r2SCAN meta-GGA gives interstitial lithium at the 30° Shockley partial with an indium core in cubic indium monophosphide (F-43m, no. 216) (Burgers vector 1/6⟨112⟩, line along ⟨110⟩, glide plane (111), core structure: glide set, with its core atoms paired along the line, one defect per 16.7 Å of line) (remark: this method missed its lab check in Si; includes the potential of a charged line, which depends on the cell) a defect–dislocation binding energy for q = +1, positive for attraction of 0.36 eV.

r2SCAN+rVV10 predicts that the reaction Ca-O + H2 → Ca-H + H-O of one molecule with one Ca-O bond in a-CaMgSi₂O₆ (one scissile bond of 2.31 Å picked for a low-energy TS, attacked Ca centre bearing 6 O, departing O bearing 1 Si and 2 Ca at 108° and 132° to the scissile bond) (remark: this method missed its lab check on reaction energies; a learned potential made the glass; other bonds change too; the search is unsure in glasses with a metal; the attacked bond doesn't fully break) has a ΔE_rxn (vs. free molecule + empty glass, negative = favourable) of 0.83 eV.